DFT results

Calculations on the etch step (*O)2SiF2 + HCl(g) + H2O(g) → (*O)SiClF2 + *OH + H2O(g) (HCl breaking the Si-O back bond, with H2O as the proton's relay; once the site has reacted with 1 HF) on α-cristobalite SiO2(101) with 4.9 single silanols per nm² (1.63 nm² cell) with ωB97M-V//r²SCAN+rVV10 with a CCSD(T) cluster correction (remark: r2SCAN+rVV10 missed its lab check on barriers; a better way to the gas may need less; a higher saddle may lie on the way; the saddle covers only a later part of the step; the saddle covers only part of the step) yield a highest overall barrier between any state and a later state, with the desorption step counted of 1.09 eV.

Calculations on near-surface outward diffusion of atomic B in the Si-terminated TaSi2(10-12) slab (θ_B = 1.0 nm⁻², IS: lowest subsurface minimum at depth ≤ 2.15 Å, FS: lowest on-surface minimum) with BEEF-vdW on rescaled rev-vdW-DF2 geometries (remark: not checked against measurements) yield an overall activation energy (no ZPE) of 1.00 eV.